Calculated properties

TASK run on Rb2NaMnH6 (P-3m1), (11-20) surface, 5.9 Å film finished: highest spin magnetic moment among all atomic sites = 3.759 Bohr magnetons
DFT (r2SCAN) run on Ti4SiBi2, slab cut parallel to the (101) plane, about 9 Å thick, orientation given in the ordered crystal's axes, with zirconium in place of the outermost titanium finished: vacuum work function = 3.45 eV
rev-vdW-DF2 run on hexagonal BaZnGa(11-20) (P63/mmc), 10.9 Å thick film (remark: doubtful: it includes the strain energy of another functional's geometry) finished: E_surf = 0.76 J/m^2
hybrid DFT (HSE06) run on monoclinic BaPtAuBiSb(0 1 0) (P21/m), 4.8 Å thick film finished: vacuum work function = 3.16 eV
SOGGA run on monoclinic PbSn3SeS3 (Cm) finished: theoretical electronic band gap = 0.37 eV
DFT-PBEsol run on monoclinic In2GaAs3 (P21), neutral Ga on the In site (Ga_In) (site 2 of 2), 24-atom cell, μi = μi(pure element) finished: formation energy = -0.19 eV
rev-vdW-DF2 run on trigonal ZrSnMoSe6 (P-31c) (remark: doubtful: the cell and its end members may not have kept one structure) finished: ZrSn2Se6–ZrMo2Se6 mixing energy (P-31c endmembers as reference) = 22.79 meV per atom
DFT (LDA) run on RbCl2F (P4/mmm), neutral Cl vacancy, 32-atom cell (remark: doubtful) finished: theoretical widest gap in the density of states around EF = 1.535 eV
DFT-PBEsol run on orthorhombic Hf4Zr2GaBi2 (Amm2) finished: B0 = 116 GPa
r2SCAN+SOC run on Ti2Pt2Pd (P4/mbm), (100) surface, 14.6 Å film (remark: doubtful: it includes the strain energy of another functional's geometry) finished: E_surf = 2.09 J/m^2
DFT (LDA) run on orthorhombic Mg2Cd4SeTe5 (Pmm2) finished: theoretical widest gap in the density of states around EF = 0.940 eV, theoretical electronic gap between occupied and empty levels = 0.940 eV
hybrid DFT (HSE06) run on α-quartz GeO2, substitutional Na on the Ge site (Na_Ge), 1 out of 9 finished: avg. dopant–NN distance (4 neighbors) = 2.331 Å, relative variation of the volume per atom = 3.937 %
MS-PBEl run on monoclinic CrPt5 (Cm) (remark: doubtful: it includes the strain energy of another functional's geometry) finished: formation energy = -0.11 eV/atom
hybrid DFT (HSE06) run on MoPt2 (Immm), (100) surface, 6.9 Å film finished: near-Fermi-level density of states (DOS, window half-width ≈ 0.2 eV) = 0.566 states/eV per atom
DFT (r2SCAN) run on tetragonal Sc3Pd2Ni (P4/mmm), substitutional Co on the Pd site (Co_Pd), 1 out of 8 finished: lattice parameter a = 3.219 Å, lattice parameter c = 9.766 Å, avg. dopant–NN distance (8 neighbors) = 2.779 Å, relative variation of the volume per atom = -1.346 %
hybrid DFT (HSE06) run on monoclinic Rb4IrO4(0 1 0) (C2/m), 9.7 Å thick film (remark: doubtful: two programs disagree under PBEsol) finished: highest spin magnetic moment among all atomic sites = 1.431 Bohr magnetons
HSE06+D3(BJ) run on monoclinic Zn4Sb3PI4 (Cm) (remark: doubtful: it includes the strain energy of another functional's geometry) finished: ZnSbI–ZnPI mixing energy (Cmcm endmembers as reference) = -0.360 meV per atom
DFT (r2SCAN) run on cubic Ti6Ir7Al16 (Fm-3m), substitutional Ga on the Al site (Ga_Al) (13-fold site), 1 out of 16 finished: substitution energy E_sub = 0.67 eV
DFT (r2SCAN) run on orthorhombic SnSi7C2Ge6 (Imm2), neutral Sn on the Si site (Sn_Si) (next to 2 C and 2 Ge), 32-atom cell, μi = μi(pure element) finished: formation energy = -0.67 eV
DFT (LDA) run on FeTaNbO6 (Cm) finished: net spin moment = 0.44 μB/atom
DFT (r2SCAN) run on 3R-CuAlO2, substitutional Hg on the Al site (Hg_Al), 1 out of 7 finished: lattice parameter a = 2.941 Å, lattice parameter c = 16.95 Å, avg. dopant–NN distance (6 neighbors) = 2.267 Å, relative variation of the volume per atom = 6.912 %
DFT-PBEsol run on tetragonal Y3PdCu2(1 0 1) (P4/mmm), 9.8 Å thick film finished: E_surf = 1.46 J/m^2
DFT (r2SCAN) run on triclinic NiSe2V2O10 (P-1), neutral Se monovacancy (v_Se), supercell size: 30 atoms finished: theoretical widest gap in the density of states around EF = 0.318 eV, theoretical electronic gap between occupied and empty levels = 0.083 eV
r2SCAN-L run on tetragonal HfNi7As2 (I4/mmm) finished: near-Fermi-level density of states (DOS, window half-width ≈ 0.2 eV) = 0.516 states/eV per atom
DFT-PBEsol run on hexagonal Co3Ag (P-6m2) finished: lattice parameter a = 2.580 Å, lattice parameter c = 8.380 Å, density ρ = 9.787 g/cm3, average nearest-neighbor distance ⟨dNN⟩ = 2.449 Å, minimum interatomic distance = 2.405 Å
DFT (r2SCAN) run on trigonal Zr6CoSi2 (P31m), substitutional Pt on the Co site (Pt_Co), 1 out of 6 finished: substitution energy E_sub = -1.77 eV
BEEF-vdW run on orthorhombic NbW3S6Se2 (Imm2), substitutional Bi on the Se site (Bi_Se), 1 out of 4 finished: near-Fermi-level density of states (DOS, window half-width ≈ 0.4 eV) = 0.374 states/eV per atom
DFT-PBEsol run on SiC (Amm2), (010) surface, 6.3 Å film finished: E_surf = 2.53 J/m^2 [experiment: SiC (phase not stated): mean surface energy 2.8 J/m² (ceramic)]
DFT-PBEsol run on SrCaSn, (110) film, about 11 Å thick, with Mg for the outermost Ca finished: average nearest-neighbor distance ⟨dNN⟩ = 3.174 Å, thickness between the outermost atoms = 8.374 Å, dNN between a substituted site and the rest of the film = 3.042 Å
EAM (force field) run on monoclinic Ag3Al7 (C2/m) finished: VRH shear modulus G = 28.93 GPa, VRH Young's modulus = 79.19 GPa, isotropic Poisson ratio (VRH) = 0.369, longitudinal wave speed cL in a polycrystal = 5.218 km/s, aggregate shear-wave velocity VS = 2.379 km/s, elastic-constant Debye temperature TD = 312.6 K
G0W0+BSE run on monoclinic Sb2Te2O7 (C2/m) finished: lowest direct exciton binding energy = 0.535 eV, n at 589 nm including e–h interaction = 2.170
DFT-PBEsol run on monoclinic ThPo2Br2(0 0 1) (C2/m), 6.7 Å thick film finished: average nearest-neighbor distance ⟨dNN⟩ = 2.911 Å, distance between the top and bottom atomic planes of the slab = 5.042 Å, minimum interatomic distance = 2.899 Å